First-principles data

Compound	Space group	Theory	Alloy formation enthalpy from the Cmmm parent compounds Na$_{2}$SnI$_{4}$ and Na$_{2}$SnCl$_{4}$ [meV per atom]
Cl1 I3 Na2 Sn1	Amm2, orthorhombic	HSE06	12.18